{"formula": "WAs2", "sg": "C2/m", "case": "Re substituting for W, 1 in 12", "xc": "HSE06", "energy of substitution [eV]": 0.23}
{"formula": "Ta2VSi2", "sg": "P4/mbm", "case": "Hf substituting for V, 1 in 6", "xc": "BEEF-vdW", "energy of substitution [eV]": -0.07}
{"formula": "C3Mo4Si", "sg": "Pmm2", "case": "In substitutional on Si (In_Si), 1 out of 4", "xc": "r2SCAN+SOC", "remark": "doubtful: it includes the strain energy of another functional's geometry", "energy of substitution [eV]": 4.47}
{"formula": "TaMoSe2Te2", "sg": "P3m1", "case": "As substituting for Te (site 1 of 4), 1 in 12", "xc": "HSE06", "remark": "doubtful: it includes the strain energy of another functional's geometry", "energy of substitution [eV]": 0.89}
{"formula": "HfNbS8Sn2", "sg": "P3m1", "case": "Bi substitutional on Sn (Bi_Sn) (site 2 of 2), 1 out of 6", "xc": "rVV10", "energy of substitution [eV]": 1.20}
{"formula": "SnTa2", "sg": "I4/mmm", "case": "Ti substitutional on Ta (Ti_Ta), 1 out of 18", "xc": "r2SCAN+SOC", "remark": "doubtful: it includes the strain energy of another functional's geometry", "energy of substitution [eV]": -0.52}
{"formula": "Ba2CuZn", "sg": "P63/mmc", "case": "Fe substitutional on Cu (Fe_Cu), 1 out of 8", "xc": "SevenNet-l3i5 (machine-learned potential)", "energy of substitution [eV]": 1.50}
{"formula": "niobium gallium carbide MAX phase", "case": "Si substitutional on C (Si_C), 1 out of 8", "xc": "HSE06", "energy of substitution [eV]": 3.46}
{"formula": "Se3Y4Zn", "sg": "I4/mmm", "case": "P substitutional on Se (P_Se) (site 1 of 2), 1 out of 12", "xc": "PBEsol", "energy of substitution [eV]": 0.51}
{"formula": "ruthenium dinitride (RuN2)", "sg": "Pnnm", "case": "In substitutional on Ru (In_Ru), 1 out of 8", "xc": "OFR2", "remark": "doubtful: it includes the strain energy of another functional's geometry", "energy of substitution [eV]": 0.99}
{"formula": "HfZr3NbN5", "sg": "Cm", "case": "O substituting for N (site 5 of 5), 1 in 15", "xc": "PBEsol", "energy of substitution [eV]": -1.40}
{"formula": "Bi3S3SbTe3", "sg": "Cm", "case": "P substitutional on S (P_S) (next to 3 Bi), 1 out of 9", "xc": "HSE06+D3(BJ)", "remark": "doubtful: it includes the strain energy of another functional's geometry", "energy of substitution [eV]": 1.97}